Calculated properties

Q: What does PBEsol give for a neutral In vacancy (site 1 of 4) in SrMg2In9 (P4/mmm) (24-atom cell, from the pure elements)?
A: The defect formation energy is 0.44 eV.

Q: What does PBEsol give for a germanium dopant on an oxygen site (next to 1 Mg and 2 Mo) in wolframite-type MgMoO₄ (P2/c) (1 in every 16 substituted)?
A: The net spin moment of the cell is 0.000 μB.

Task: estimate the HSE06 result for Nb3CoRu2Si3 (Amm2).
Answer: density of states within about 0.4 eV of the Fermi level 0.417 states/eV per atom

Task: estimate the r2SCAN result for a neutral hydrogen interstitial in cubic TaIr₇ (Fm-3m) (iridium-rich, 32 atoms/cell).
Answer: defect formation energy 0.90 eV

Task: estimate the r2SCAN result for a (100)-oriented film of Fe₂Pd₈Ag (thickness ≈ 13 Å, indices referred to the ordered cell).
Answer: work function 4.47 eV

Q: What does r²SCAN+rVV10 give for the (001) surface of ZrNi4P2 (P42/mnm) (3.5 Å film)?
A: The density of states within about 0.2 eV of the Fermi level is 0.779 states/eV per atom.

Q: What does r2SCAN give for Cu2HgGeS2Se2 (Fmm2)?
A: The lattice constant a is 7.968 Å, the lattice constant b is 8.006 Å, the lattice constant c is 10.79 Å, the density is 6.004 g/cm³, the mean distance to the nearest neighbour is 2.348 Å and the shortest distance between two atoms is 2.273 Å.

Task: estimate the PBEsol result for a (110) film of K2NiO2 (about 11 Å thick, with Mn for the outermost Ni).
Answer: mean distance to the nearest neighbour 2.070 Å, height between the outermost atoms 8.529 Å and distance from a replaced site to the nearest atom of the rest of the film 1.774 Å